{"compound": "BaCaGe2O6", "space_group": "C2/c", "system": "no spin", "method": "r²SCAN", "density [g/cm³]": 4.58, "cohesive energy [eV/atom]": 5.31}
{"compound": "FeOs", "space_group": "P4/nmm", "method": "r²SCAN", "formation energy [eV/atom]": 0.1}